Simulation summary

Task: estimate the r2SCAN result for UO₃ (uranium trioxide) (space group Pm-3m, #221).
Answer: high-frequency dielectric constant ε∞ (r2SCAN) 5.84

Q: What does r2SCAN give for C41 Si39 (space group I-4m2, #119)?
A: The high-frequency dielectric constant ε∞ (r2SCAN) is 6.55.

Q: What does r2SCAN give for As6 Ca1 O24 Th4 (space group C2, #5)?
A: The high-frequency dielectric constant ε∞ (r2SCAN) is 3.74.

Task: estimate the r2SCAN result for Ga2 Sr1 Te4 (space group I422, #97).
Answer: high-frequency dielectric constant ε∞ (r2SCAN) 8.40

Task: estimate the r2SCAN result for Al1 In1 Na2 Se4 (space group I-42m, #121).
Answer: high-frequency dielectric constant ε∞ (r2SCAN) 5.53

Experimentally, SiO2 (amorphous) has an electronic permittivity of 2.13.
Task: estimate the r2SCAN result for SiO₂ (silica) (space group C2/m, #12).
Answer: high-frequency dielectric constant ε∞ (r2SCAN) 2.17

Task: estimate the r2SCAN result for Ba8Bi3SbSe2 (space group C2).
Answer: high-frequency dielectric constant ε∞ (r2SCAN) 8.42

Task: estimate the r2SCAN result for Ga1 Hg1 In1 P4 Sn1 (space group I-4, #82).
Answer: high-frequency dielectric constant ε∞ (r2SCAN) 11.51